(101) surface of α-cristobalite SiO2 with 4.9 Q³ silanols/nm², band of the Hf-O stretch of O bonded to Hf and Mg (one mode per cell) at the reacting site after the step Mg-O-H* + Hf(NMe2)4 → Mg-O-Hf(NMe2)3* + HNMe2 (earlier: MgCp2 binds at O-H and loses Cp as CpH, then H2O replaces the grafted group's Cp with OH, releasing CpH), 1.6 nm² cell / DFT-PBEsol (remark: such values missed their lab check in r2SCAN+rVV10; the product may have lower forms) / harmonic frequency: 730 cm-1
bare Ru(0001) surface, band of the C-C stretch of CH3 bonded to C (2 modes per cell) at the reacting site after the step ZnEt* → Zn* + Et* (earlier: ZnEt2 dissociates at its bond to Et), 1.0 nm² cell / r2SCAN+rVV10 (remark: such values missed their lab check in r2SCAN+rVV10; the product may have lower forms) / ω_harm (intensity-weighted mean): 973 cm-1
bare Al(111) surface, gain peak (mostly the C-O stretch of CO bonded to Ru) in the infrared difference spectrum (after less before, reacting groups only, field normal to the surface, 20 cm-1 line width) of the step Ru(dmbd)(CO)3 → Ru(dmbd)(CO)2* + CO* (dmbd = 2,3-dimethylbutadiene), 1.1 nm² cell / r2SCAN+rVV10 (remark: such values missed their lab check in r2SCAN+rVV10; the product may have lower forms) / harmonic frequency: 2013 cm-1
clean (-111) surface of HfO2 in the monoclinic phase, band of the Si-N stretch of N bonded to two C, Hf and Si (mixed with the symmetric Si-C stretch of CH3 bonded to Si; symmetric N-C stretch of CH3 bonded to N; one mode per cell) at the reacting site after the step SiMe2(NMe2)2 → SiMe2(NMe2)* + NMe2*, 1.3 nm² cell / r2SCAN+rVV10 (remark: such values missed their lab check in r2SCAN+rVV10; the product may have lower forms) / harmonic frequency: 603 cm-1 / harmonic band position after H → D exchange: 540 cm-1
clean Ge(001)-(2×1) surface, band of the Ge-H stretch of GeH bonded to three Ge (one mode per cell) at the reacting site after the step PH3(g) → PH2* + H* (at the two atoms of one dimer (bare Ge and bare Ge)), 2.6 nm² cell / rev-vdW-DF2 (remark: the product may have lower forms) / harmonic frequency: 1955 cm-1